Simulation summary

- In6Sr4O12Te (space group I-43m): r2SCAN mean high-frequency relative permittivity 3.266, direction-averaged n(0) 1.807, optical anisotropy Δn (ne − no) 0.000